r²SCAN, harmonic gives YMgIn (space group P6̄2m, no. 189) a lowest optical phonon at Γ (negative if imaginary) by r2SCAN of 94 cm⁻¹, a highest phonon at Γ without the LO shift by r2SCAN of 277 cm⁻¹, a lowest phonon among the waves that double the cell (negative if imaginary) by r2SCAN of 46 cm⁻¹, a most imaginary phonon (negative, or 0 if there is none) by r2SCAN of 0 cm⁻¹, a top of the phonon spectrum by r2SCAN of 285 cm⁻¹ and a mean phonon frequency by r2SCAN of 146 cm⁻¹.

r2SCAN meta-GGA gives 3R-niobium diselenide a least plasma energy over polarisations of 1.30 eV, a ratio of the second-greatest to the greatest of the three principal plasma energies of 1, a share of sunlight that a flat surface absorbs of 67 %, a transmittance of daylight through a film 10 nm thick of 51 %, a plasmonic quality −ε1/ε2 at 633 nm of 0.00 and a reflectance at 633 nm of 30 %.

r²SCAN with the coupling to phonons predicts that La3ZnO (space group Imma) has a Sommerfeld coefficient γ in r2SCAN, with any correction for spin-orbit coupling of 12.82 mJ/(mol K²).

r2SCAN meta-GGA predicts that GdTl3 (space group Pm-3m) has a bulk modulus of 53 GPa.

r2SCAN meta-GGA gives a (100)-oriented RhIrB surface (space group Pnma, no. 62) a surface energy of 2.14 J/m2.

In the lab, RuAsP (phase not stated) shows an optical gap of 0.8 eV (298 K, approximate, sintered powder, diffuse reflectance). HSE06 hybrid DFT gives RuAsP (space group P2/m, no. 10) a calculated band gap of 0.68 eV.

HSE06, without spin-orbit coupling gives alpha-aluminum oxide (space group R3̄c, no. 167) a calculated band gap in the photodiode of 8.10 eV.

G0W0 from r²SCAN, before the exciton predicts that chalcopyrite MgSiAs2 (space group I-42d) has a calculated band gap by G0W0, before the exciton of 2.12 eV.

an independent-particle absorption spectrum (r²SCAN, shifted to HSE06's gap) gives CuGaSiSe₄ (space group I4̄, no. 82) a long-wave birefringence by independent particles of 0.023, a spread of the onset of absorption between polarisations of 0.16 eV, a long-wave refractive index by independent particles of 2.64, an electronic permittivity by independent particles of 6.98 and a calculated height of the onset of absorption above the band gap of 0.03 eV.

r2SCAN meta-GGA gives Ba₄Sn₂Bi₅ (space group I4/mmm, no. 139) a mean ε2 of the transitions between bands from 800 to 2500 nm of 14.7, a mean absorption of a small sphere in water from 700 to 1350 nm of 2.0 μm² per μm³ and a mean absorption of a small sphere in water from 400 to 700 nm of 35.8 μm² per μm³.

r²SCAN+rVV10 gives Mo₃Te₃Br (space group R3̄, no. 148) a shear modulus of 12 GPa and a Young's modulus of 32 GPa.

r2SCAN meta-GGA gives the (11-23) surface of Th3AsN3 (space group R-3) an ionization energy of 4.08 eV.

r2SCAN meta-GGA gives GaAlSb₂ (space group P4̄m2, no. 115) a lattice thermal conductivity in its best direction at 300 K by the Boltzmann equation in r2SCAN of 45.14 W/(m K) and a rise in the lattice thermal conductivity in r2SCAN at 300 K with one isotope of each element of 2.14 %.

r2SCAN meta-GGA gives SrAg₄Si₂ (space group Cmmm, no. 65) a density of 7.04 g/cm³, an energy above competing phases of 34 meV/atom, a cohesive energy of 3.42 eV/atom and a states at Fermi level of 0.34 per eV per atom.

r²SCAN+rVV10 gives the (1-10) surface of (XeF2)(N2O4) (space group P-1) a surface energy of 0.14 J/m2.

HSE06 hybrid DFT predicts that SrGeTeO6 (space group P312) has a lattice thermal conductivity in its best direction at 300 K by the Boltzmann equation in HSE06 of 12.45 W/(m K).